{"compound": "amorphous In-Ga oxide (In:Ga = 1:5)", "system": "O atom (bonded to 1 In and 2 Ga; 3.79 Å from the defect) at an O vacancy holding two H (charge +2; as one H on metal and a hydroxyl; the missing O was bonded to 1 In and 2 Ga; nearest metals Ga at 1.8 Å, Ga at 1.9 Å, In at 2.5 Å, Ga at 3.2 Å and Ga at 3.6 Å)", "method": "HSE06 on r2SCAN geometries", "remark": "such values missed their lab check; a learned potential made the glass", "NQCC C_Q for ¹⁷O [MHz]": 5.16}
{"compound": "the aqueous cleavage of the Si-H bond of SiH2(OH)-H by HF2⁻", "system": "3 further explicit waters, etchant at 1 mol/L, associative path", "method": "LC-ωPBE-D3(BJ)/SMD//B3LYP-D4", "remark": "this method missed its lab check", "ΔG(separated reactants → reactant complex) at 25 °C [kJ mol⁻¹]": 21.2, "G_rel of the 1st TS (forming Si–F bond, 25 °C, zero at separated reactants) [kJ mol⁻¹]": 44.3, "ΔG_IM relative to the sum of the isolated reactants (adduct intermediate, T = 25 °C) [kJ mol⁻¹]": 31.1, "Gibbs free energy ΔG at 25 °C of the second transition state, in which the Si–H bond breaks and hydrogen is transferred, referenced to infinitely separated reactants [kJ mol⁻¹]": 61.4, "product-complex free energy at 25 °C, referenced to the free reactants [kJ mol⁻¹]": -81.7}
{"compound": "clean GaAs(111)A-2×2", "system": "neutral O atom on As's site, 1.66 nm² cell", "method": "HSE06-D3(BJ)//r2SCAN+rVV10", "remark": "r2SCAN+rVV10 missed its lab check; includes a rearrangement of the surface", "E_seg(L6→L2, fourfold), negative for favourable segregation [eV]": -0.28, "E_seg(L6→L2, threefold), negative for favourable segregation [eV]": -1.23, "energy of the atom in the fourth layer relative to the sixth layer [eV]": 0.00}
{"compound": "bilayer of GaSe-type GaInTe2 (Te-Ga-In-Te from the bottom) in AbbA BaaB stacking", "system": "atomic planes listed from the bottom, A/B/C for anions and a/b/c for cations", "method": "rev-vdW-DF2 with spin-orbit coupling", "remark": "not checked against measurements", "valence band edge position E_V relative to E_vac above the slab (at 0.14 of the path from Γ to M) [eV]": -5.131, "layer 1 contribution to the VBM (layers counted from the bottom) [%]": 39, "layer 2 contribution to the VBM (layers counted from the bottom) [%]": 61, "vacuum-aligned CBM at M (top-side vacuum reference) [eV]": -4.481, "CBM weight on layer 1 from the bottom [%]": 53, "CBM weight on layer 2 from the bottom [%]": 47}